When a surface Al atom (bonded to 3 O, and to O of the adsorbate; 0.2 Å above the adsorbate-free surface's top heavy atom) beside reacted SiMe3(OMe) (split into C3H9OSi (on Al and O) and CH3 (on Al)) on clean (0001)-oriented α-Al2O3 surface (adsorbed at an areal density of 0.73/nm²) is calculated with r2SCAN+rVV10 (remark: other products may be lower), the shortest Al–O bond length is 1.71 Å, the largest bond length d(Al–O) is 1.72 Å and the surface–adsorbate Al–O bond length is 1.85 Å.